{"formula": "gas-phase reaction Ag(C5Me5) → Ag + C5Me5", "xc": "PBE0-D3(BJ)", "shortest Ag-C bond to the ligand that leaves, measured in the reactant before dissociation [Å]": 2.176, "r_max(Ag–C), leaving ligand, reactant [Å]": 3.453, "overall Wiberg-Mayer bond order between the leaving ligand and the rest of the complex": 0.88, "reciprocal of the compliance constant of the bond that breaks [N/m]": 119, "Q_Bader(L), L = leaving ligand, reactant geometry [e]": -0.28, "D_e to unrelaxed fragments [kJ/mol]": 146}